DFT results

ordered Ge0.5625Si0.4375 in P3m1, trigonal by GLLB-SC => calculated E_g (direct) 0.644 eV